Calculated properties

DFT (LDA) run on CdI2-type hafnium(IV) selenide finished: elastic constant C44 = 15.85 GPa, Poisson's ratio (Hill average) = 0.209
SevenNet-l3i5 (machine-learned potential) run on tetragonal Sr3Zr2SnO9 (P4/mmm, no. 123) finished: elastic constant C44 = 70.91 GPa, Poisson's ratio (Hill average) = 0.259, longitudinal speed of sound in a polycrystal = 7.010 km/s, transverse speed of sound in a polycrystal = 3.999 km/s, elastic Debye temperature = 542.5 K
DFT-PBEsol run on trigonal Sn3SeTe2 (P-3m1, no. 164), using the Pb3SeTe2 cell parameters finished: elastic constant C44 = 37.87 GPa, Poisson's ratio (Hill average) = 0.202, longitudinal speed of sound in a polycrystal = 3.418 km/s, transverse speed of sound in a polycrystal = 2.089 km/s, elastic Debye temperature = 217.1 K
Stillinger-Weber (force field) run on rhombohedral Cd2Hg3Se3Te2 (R3m, no. 160) finished: elastic constant C44 = 17.79 GPa, Poisson's ratio (Hill average) = 0.320, longitudinal speed of sound in a polycrystal = 3.184 km/s, transverse speed of sound in a polycrystal = 1.640 km/s, elastic Debye temperature = 175.4 K
PBE+D3(BJ) run on trigonal TlIn2P3 (P3m1, no. 156) (remark: doubtful) finished: elastic constant C44 = 23.47 GPa, Poisson's ratio (Hill average) = 0.305, longitudinal speed of sound in a polycrystal = 4.165 km/s, transverse speed of sound in a polycrystal = 2.205 km/s, elastic Debye temperature = 246.2 K
SevenNet-0 (machine-learned potential) run on tetragonal Ba2ZrPbO6 (P4/mmm, no. 123) finished: elastic constant C44 = 63.63 GPa
MACE-MPA-0 (machine-learned potential) run on trigonal GeSi4C4Sn (P3m1, no. 156) (remark: doubtful: it relaxed to a cell whose proportions differ from the given one's by over 8%) finished: elastic constant C44 = 44.93 GPa, Poisson's ratio (Hill average) = 0.306, Vickers hardness (empirical estimate) = 9.087 GPa, longitudinal speed of sound in a polycrystal = 7.043 km/s, transverse speed of sound in a polycrystal = 3.721 km/s, elastic Debye temperature = 520.9 K
PET-OMat-S (machine-learned potential) run on trigonal Co6Pd (P-3m1, no. 164) finished: elastic constant C44 = 71.38 GPa